DFT results

[HISS+SOC] tetragonal MgCd2Hg2S5 in I-4m2: calculated band gap = 2.12 eV
[MS-PBEl] triclinic AgNiSO4F in P-1, neutral vacant nickel site (site 1 of 2), 32-atom supercell, elemental reference states (remark: doubtful: it includes the strain energy of another functional's geometry): formation energy = 3.16 eV
[PBEsol] monoclinic Rh2CoSe6 in C2/m, (110) surface plane, 14.3 Å thick film: surface energy = 1.26 J/m²
[LDA] monoclinic Ti2Mo3Si4 in P2_1/c, germanium dopant on a silicon site (next to 4 Mo, 1 Si and 4 Ti), sublattice concentration 1/16: density of states within about 0.4 eV of the Fermi level = 0.724 states/eV per atom
[PBEsol] MnAl in Pm-3m, Nb substituting for Al, 1 in 16: density of states within about 0.4 eV of the Fermi level = 0.933 states/eV per atom, spin polarisation near the Fermi level = -75.71 %, largest spin moment on one atom = 1.928 μB
[PBEsol] orthorhombic K3AuSn4 in Pmmn, neutral vacant tin site (site 2 of 2), 32-atom simulation cell (remark: doubtful: the moment doesn't fit the electron count, so bands are partly filled on this k-mesh): net spin moment of the cell = 0.659 μB, largest spin moment on one atom = 0.060 μB
[PET-MAD-S 1.6+D3(BJ) (machine-learned potential)] Sr2AlBiO6 in P21/c, Sn substituting for Al, 1 in 4: substitution energy = 3.17 eV
[MACE-MPA-0 (machine-learned potential)] monoclinic InGaAl4N2P4 in Cm: formation energy = -0.58 eV per atom
[HSE06] tetragonal Cs2NiBr5 in I4mm, (100) surface plane, 15.0 Å thick film: electron affinity = 5.77 eV
[r2SCAN+SOC] rhombohedral Sc4Ir2Si in R-3m, (0001) surface plane, 14.6 Å thick film: density of states within about 0.2 eV of the Fermi level = 0.452 states/eV per atom
[LDA] ZrRuCoGa in F-43m, neutral Ga vacancy, 32-atom cell: density of states within about 0.4 eV of the Fermi level = 0.585 states/eV per atom
[r2SCAN+rVV10] tetragonal ordered MgIn4.5Ga0.5 in P4/mmm, zinc dopant on a magnesium site, sublattice concentration 1/4: density of states within about 0.4 eV of the Fermi level = 0.379 states/eV per atom
[HSE06] Sr5Cu2O8 in I4/mmm, Pb substituting for Sr (site 2 of 2), 1 in 15: substitution energy = 4.24 eV
[BEEF-vdW] triclinic Y8IrZn2 in P-1, neutral iridium self-interstitial, 33-atom supercell, elemental reference states (remark: doubtful: it includes the strain energy of another functional's geometry): formation energy = -1.16 eV
[HSEsol] tetragonal Rb2RuCl5Br in I4mm, (100) surface plane, 14.1 Å thick film: largest spin moment on one atom = 1.544 μB
[r2SCAN] C11b Cr2Al in I4/mmm, nickel dopant on a chromium site, sublattice concentration 1/18: substitution energy = -0.58 eV
[vdW-DF2] monoclinic La2NiAg in P2_1/m: density of states within about 0.4 eV of the Fermi level = 0.939 states/eV per atom
[optB88-vdW] trigonal TaCr3Al2C2 in P3m1, neutral oxygen interstitial, 32-atom supercell, elemental reference states (remark: doubtful: it includes the strain energy of another functional's geometry): formation energy = -2.59 eV
[HSE06] Hg3ZnSe4 in I-42m, (100) surface, 12.0 Å film: calculated band gap = 1.31 eV
[PBEsol] Zr2PtGa3 in P63/mmc, neutral Pt vacancy, 36-atom cell, from the pure elements: formation energy = 2.97 eV
[r2SCAN] trigonal Pt4Cu3Al3 in P3m1, (11-20) surface plane, 6.2 Å thick film: work function = 4.76 eV
[PBEsol] InAl3N2P2 in P3m1, (11-20) surface, 3.5 Å film: surface energy = 0.30 J/m²
[LDA] rhombohedral UAu2Sn in R-3m, lead dopant on a tin site, sublattice concentration 1/8 (remark: doubtful: it includes the strain energy of another functional's geometry): substitution energy = 0.58 eV
[HISS] InAlO3, (100)-cut slab, thickness ≈ 10 Å, indices referred to the ordered cell: calculated smallest direct gap = 4.244 eV
[HSE06] SnPS3, sheet: ionization energy = 6.08 eV
[PBEsol] LiNbO3 in Pm, Re substituting for Nb, 1 in 6 (remark: doubtful: two programs disagree under PBEsol): substitution energy = 4.78 eV
[optB88-vdW] rhombohedral HfPt2S6 in R-3, yttrium dopant on a hafnium site, sublattice concentration 1/4: calculated widest gap near the Fermi level = 1.157 eV, calculated gap between filled and empty levels = 0.000 eV
[PBEsol] Zr4CoPt in P4/mcc: formation energy = -0.54 eV per atom
[PBEsol] orthorhombic RhCo5Ni2 in Pmmn: volume = 10.9 Å³ per atom
[HSE06] CoSb2O3Br2, chlorine dopant on an oxygen site (site 2 of 2) in a sheet, sublattice concentration 1/12 (remark: not the ground state; doubtful): ionization energy = 4.09 eV
[r2SCAN+D3(BJ)] BiSbSe4 in P-1: electron effective mass = 0.20 electron masses
[r2SCAN] RhAu8 in I4/mmm, (001) surface, 8.1 Å film: mean distance to the nearest neighbour = 2.819 Å, distance between the film's outermost nuclei = 6.221 Å, shortest distance between two atoms = 2.804 Å